DFT results

formula; space group; system; experimental value; functional; remark; result
TaPt2Al; P4/mmm, tetragonal; -; -; hybrid DFT (HSE06); without LO-TO splitting; maximum zone-center phonon frequency (no LO-TO splitting) 306 cm-1
CuO; P42/mmc, tetragonal; -; CuO (tenorite, C2/c): density 6.509 g/cm³ (299 K, X-ray density); DFT (PBEsol); -; "a-axis lattice constant 2.897 angstrom; unit-cell edge length c 5.103 angstrom; density 6.167 g/cc; average distance from each atom to its closest neighbor 1.930 angstrom"
SrLaAg2P2; P-3m1, trigonal; -; -; DFT (r2SCAN); without LO-TO splitting; maximum zone-center phonon frequency (no LO-TO splitting) 261 cm-1
BGa2As2Sb; P3m1, trigonal; -; -; DFT (r2SCAN); -; hole effective mass (harmonic mean over directions) 0.151 m0
Ni6Ge2Si; P-62m; -2% biaxial strain in the (0001) plane; -; DFT (PBEsol); -; lattice strain perpendicular to the (0001) planes 4.663 %
VInSbF6; P3, trigonal; -; -; TASK; -; net magnetization 0.33 μB per atom
Mg2ZnCd3O6; P1, triclinic; -; -; WC; -; heat of formation -1.68 eV/atom
Ca2AlTaO6; R-3, rhombohedral; -; -; vdW-DF3-opt2; -; average volume per atom 11.2 Å^3/atom
Sc4InAl3N8; R3m, rhombohedral; -; -; PET-MAD-S 1.6 (machine-learned potential); -; "elastic stiffness constant C44 151.7 GPa; Poisson's ratio (Voigt–Reuss–Hill average) 0.214; longitudinal sound velocity vl (polycrystalline) 9.371 km/s; polycrystalline shear wave velocity 5.655 km/s; elastic-constant Debye temperature TD 855.9 K"
YCu3As2; P-3m1, trigonal; -; -; hybrid DFT (HSE06); -; lowest optical phonon frequency at Γ (imaginary shown as negative) 79.86 cm-1
MnCo4Ga3; R-3m; -; -; r2SCAN+rVV10; -; heat of formation -0.25 eV/atom
CaMg7Se8; F-43m, cubic; -; -; PBEsol+D3(BJ); -; CBM effective mass 0.20 m0
In2Ga4TeS3Se2; Cm, monoclinic; -; -; HSE06+D3(BJ); -; calculated E_gap 1.99 eV
WTiRu2C4; Pmm2, orthorhombic; -; -; DFT (PBEsol); without LO-TO splitting; maximum zone-center phonon frequency (no LO-TO splitting) 712 cm-1
Ag2SnSb; Fm-3m, cubic; -; -; MS-PBEl; -; heat of formation 0.10 eV/atom
Li4AgAu3O4; C2/m, monoclinic; -; -; SevenNet-l3i5 (machine-learned potential); -; heat of formation -0.95 eV/atom